MACE-MPA-0 (machine-learned potential) predicts that a (001)-oriented surface of Mo5Ti2 (C2/m, no. 12) (13.9 Å film) has a surface energy of 3.03 J/m². PBE predicts that a (110)-oriented surface of Pd5Ti3 (P4/mmm, no. 123) (9.3 Å film) has a surface energy of 1.49 J/m². CHGNet 0.3.0+D3(BJ) (machine-learned potential) predicts that the (100) surface of GaAl4As5 (Imm2) (6.0 Å film) has a surface energy of 0.68 J/m². PBEsol gives a (010)-oriented surface of AlMo3 (Immm, no. 71) (8.8 Å film) a surface energy of 2.66 J/m². LDA gives the (001) surface of rock-salt ZrN (Fm-3m) (4.6 Å film) (remark: doubtful: it includes the strain energy of another functional's geometry) a surface energy of 1.96 J/m². PET-MAD-S 1.6 (machine-learned potential) predicts that a (100)-oriented surface of NaSbZn (P4/nmm, no. 129) (4.4 Å film) has a surface energy of 0.43 J/m². r2SCAN gives a (010)-oriented surface of As2Ti (Pnnm, no. 58) (9.8 Å film) (remark: doubtful: it includes the strain energy of another functional's geometry) a surface energy of 0.99 J/m². PBE+rVV10L gives a (100)-oriented surface of Ca2O4Sn (Pbam, no. 55) (8.6 Å film) (remark: doubtful: it includes the strain energy of another functional's geometry) a surface energy of 1.74 J/m². PBEsol gives a (001)-oriented surface of HfO4Zr (P2_1/c, no. 14) (10.8 Å film) (remark: doubtful: it includes the strain energy of another functional's geometry) a surface energy of 1.42 J/m². PBEsol predicts that the (100) surface of LaSi2NbO8 (I-4m2) (6.9 Å film) has a surface energy of 0.49 J/m². BLYP gives a (110)-oriented surface of AuCu2Ti (P4/mmm, no. 123) (6.7 Å film) (remark: doubtful: it includes the strain energy of another functional's geometry) a surface energy of 1.04 J/m². PBEsol gives the (010) surface of Nb2AsP (Imm2) (5.1 Å film) a surface energy of 2.79 J/m². PBEsol gives a (11-20)-oriented surface of NiSn2Zn (P-3m1, no. 164) (6.2 Å film) a surface energy of 1.04 J/m². r2SCAN predicts that a (010)-oriented surface of CoGePtSi (Pmc2_1, no. 26) (12.1 Å film) has a surface energy of 1.91 J/m². r2SCAN+SOC predicts that a (100)-oriented surface of Mo3Nb2 (C2/m, no. 12) (6.5 Å film) (remark: doubtful: it includes the strain energy of another functional's geometry) has a surface energy of 3.25 J/m². PBEsol predicts that a (11-20)-oriented surface of Al2CS (R3m, no. 160) (6.9 Å film) (remark: doubtful: it includes the strain energy of another functional's geometry) has a surface energy of 1.30 J/m². rigid-ion Morse (force field) gives the (110) surface of rock-salt ZnO (Fm-3m) (9.1 Å film) a surface energy of 1.94 J/m². MACE-MPA-0 (machine-learned potential) predicts that a (10-11)-oriented surface of AlB2-type B2Sc (P6/mmm, no. 191) (10.7 Å film) has a surface energy of 2.38 J/m². PBEsol gives the (110) surface of TaVRu2 (P4/mmm) (6.2 Å film) a surface energy of 2.91 J/m². PBE predicts that a (100)-oriented surface of SbSn (P4/mmm, no. 123) (9.3 Å film) has a surface energy of 0.30 J/m². PBE predicts that a (10-10)-oriented surface of Be2GaTi3 (P-3m1, no. 164) (14.6 Å film) (remark: doubtful: it includes the strain energy of another functional's geometry) has a surface energy of 1.94 J/m². Stillinger-Weber (force field) gives the (10-10) surface of 4H-ZnS (P63mc) (16.7 Å film) a surface energy of 1.03 J/m². PET-MAD-S 1.6 (machine-learned potential) predicts that a (100)-oriented surface of tetragonal O2Zr (7.2 Å film) has a surface energy of 1.20 J/m². Measurements on O2Zr (tetragonal, P42/nmc) find a mean surface energy of 0.9 J/m² (nanostructure, surface enthalpy, nanocrystalline samples, area from XRD crystallite size, oxide melt solution calorimetry). PBE predicts that a (010)-oriented surface of InN6Sc5 (C2/m, no. 12) (14.5 Å film) has a surface energy of 2.61 J/m².